C26H8I2F14N2O4 (P-1) by rVV10 => arithmetic mean of the Voigt and Reuss shear moduli 4.92 GPa, Young's modulus E in the Hill approximation 13.20 GPa, Poisson's ratio (Voigt–Reuss–Hill average) 0.342
intermetallic Cu3Ag6In2 (C2/m), at the lattice parameters of Au3Ag6In2 by MS1 => DOS within ~0.4 eV of EF 0.296 states/eV per atom
Ga8AsP3Sb4 (C2) by PET-OMAD-S (machine-learned potential) => B0 62 GPa
AuSn4Sb (gold tin antimonide) (R-3m) by r2SCAN+SOC => DOS within ~0.2 eV of EF 0.420 states/eV per atom